{"formula": "hydroxylated (101) face of α-cristobalite SiO₂ with 4.9 OH nm⁻² present as single silanols", "case": "band of the Si-O stretch of OH bonded to Si (mixed with the bend of OH bonded to Si; motion of the slab's own bonds; the lower in wavenumber of 2 such; 2 modes per cell) at the reacting site before the step O-H* + Ir(MeCp)(chd) → O-Ir(chd)* + MeCpH (chd = 1,3-cyclohexadiene), 1.6 nm² cell", "xc": "rev-vdW-DF2", "remark": "such values missed their lab check in r2SCAN+rVV10", "intensity-weighted average harmonic wavenumber [cm⁻¹]": 879}
{"formula": "Ir(111) with a (2×2) O adlayer at quarter-monolayer coverage in fcc hollows", "case": "band of the bend of CH bonded to two C, Ir and Pt (the 3rd highest in wavenumber of 4 such; one mode per cell) at the reacting site after the step Pt(MeCp)Me3 → C9H15Pt* + H* (Pt(MeCp)Me3 dissociates at a C-H bond of the ring's methyl), 1.0 nm² cell", "xc": "r2SCAN+rVV10", "remark": "such values missed their lab check in r2SCAN+rVV10; the product may have lower forms", "harmonic wavenumber [cm⁻¹]": 921}
{"formula": "OH-covered monoclinic HfO₂(-111) (2.3 terminal OH nm⁻², 2.3 bridging OH nm⁻²)", "case": "band of the O-H stretch of hydrogen-bonded OH bonded to two Hf (2 modes per cell) at the reacting site before the step O-H* + SiCl4 → O-SiCl3* + HCl, 1.3 nm² cell", "xc": "rev-vdW-DF2", "remark": "such values missed their lab check in r2SCAN+rVV10", "intensity-weighted average harmonic wavenumber [cm⁻¹]": 2947}
{"formula": "bixbyite In₂O₃", "case": "Ge_In-Si_In complex, charge +2, C1 symmetry, local vibrational mode: the highest of 5 found about its light atoms, mainly a stretch of O-Si", "xc": "r²SCAN", "remark": "its lab check passed, but had no case like this", "harmonic wavenumber [cm⁻¹]": 827, "harmonic LVM frequency ω with ³⁰Si instead of ²⁸Si as the defect Si atom [cm⁻¹]": 820, "harmonic vibrational frequency with ¹⁸O substituted for ¹⁶O at an O site 1.67 Å from the defect Si atom [cm⁻¹]": 797}
{"formula": "otherwise hydrogen-terminated Si(111) surface", "case": "band of the Si-Si stretch of SiH3 bonded to Si (mixed with the Si-Si stretch of SiH2 bonded to two Si; motion of the slab's own bonds; one mode per cell) at the reacting site after the step Si2H6(g) → Si2H5* + H* (at two neighbouring top atoms (bare Si and bare Si)), 1.2 nm² cell", "xc": "PBEsol", "remark": "the product may have lower forms; less sure, as it couples to atoms that were held", "harmonic wavenumber [cm⁻¹]": 386}
{"formula": "hydroxylated α-Al2O3(0001), with 15.3 bridging OH per nm²", "case": "band of the bend of OH bonded to two Al (the highest in wavenumber of 3 such; 5 modes per cell) at the reacting site before the step Ru(dmbd)(CO)3 → Ru(dmbd)(CO)2* + CO (dmbd = 2,3-dimethylbutadiene), 1.4 nm² cell", "xc": "rev-vdW-DF2", "remark": "such values missed their lab check in r2SCAN+rVV10", "intensity-weighted average harmonic wavenumber [cm⁻¹]": 929}
{"formula": "diamond-cubic Ge", "case": "Al_Ge-N_Ge complex, at the measured lattice, charge 0, C3v symmetry, local vibrational mode: the 3rd highest of 4, shared by the defect's N and Al, 2-fold degenerate", "xc": "HSE06", "harmonic mode frequency ω (64-site supercell, Brillouin zone sampled at one point) [cm⁻¹]": 336}
{"formula": "2H-MoS2", "sg": "P63/mmc", "case": "C on S's site next to Cl on S's site, 2H polytype, at the measured lattice, charge 0, C3v symmetry, local vibrational mode: the 2nd highest of 2", "xc": "r²SCAN", "harmonic wavenumber [cm⁻¹]": 594, "vibrational frequency in the harmonic approximation with the defect's C labelled as ¹³C rather than ¹²C [cm⁻¹]": 573}
{"formula": "bare Al(111)", "case": "band of the antisymmetric C-H stretch of CH3 bonded to N (mixed with the symmetric C-H stretch of CH3 bonded to N; the lower in wavenumber of 2 such; 6 modes per cell) at the reacting site after the step Hf(NMe2)4 → Hf(NMe2)3* + NMe2*, 1.1 nm² cell", "xc": "r2SCAN+rVV10", "remark": "such values missed their lab check in r2SCAN+rVV10; the product may have lower forms", "intensity-weighted average harmonic wavenumber [cm⁻¹]": 2971, "anharmonicity-corrected wavenumber (Morse model) [cm⁻¹]": 2835, "ω_harm (D in place of H) [cm⁻¹]": 2200}
{"formula": "monoclinic ZrO2", "sg": "P21/c", "case": "C on O's site next to Mg on Zr's site, charge 0, at a 3-fold site of O, C1 symmetry, local vibrational mode: the only one, mainly a stretch of O-C", "xc": "HSE06 at r2SCAN's lattice", "remark": "its lab check passed, but had no case like this", "harmonic wavenumber [cm⁻¹]": 1298}
{"formula": "beta-Ga₂O₃", "sg": "C2/m", "case": "Ca_Ga-Si_Ga complex, charge 0, at a 6-fold site of Ga and a 4-fold site of Ga, C1 symmetry, local vibrational mode: the highest of 4, mainly a stretch of O-Si", "xc": "HSE06 at r2SCAN's lattice", "remark": "its lab check passed, but had no case like this", "harmonic wavenumber [cm⁻¹]": 989}
{"formula": "amorphous InGaZnO₄ with a surface OH density of 6.9 nm⁻²", "case": "band of the C-H stretch of CH bonded to two C and O (one mode per cell) at the reacting site before the step O-AlMe(OiPr)* + H2O → O-Al(OH)(OiPr)* + CH4 (earlier: AlMe2(OiPr) monomer binds at O-H and loses Me as CH4), 1.2 nm² cell", "xc": "r2SCAN+rVV10", "remark": "such values missed their lab check in r2SCAN+rVV10; one small patch, and a learned potential made the glass", "harmonic wavenumber [cm⁻¹]": 3000, "anharmonicity-corrected wavenumber (Morse model) [cm⁻¹]": 2867, "ω_harm (D in place of H) [cm⁻¹]": 2211}